Computed values

Sr2RuCo3Ge4 in C222, no. 21 by r2SCAN -> electronic density of states near the Fermi level (within about 0.4 eV) 0.549 states/eV per atom
Zn3S2Te in P6_3mc, no. 186, As replacing Te, 1 out of 6 by r2SCAN -> cell parameter a 3.943 Å, unit cell dimension c 19.61 Å, average nearest-neighbor distance at the 4-coordinate dopant site 2.375 Å, volume change per atom -1.828 %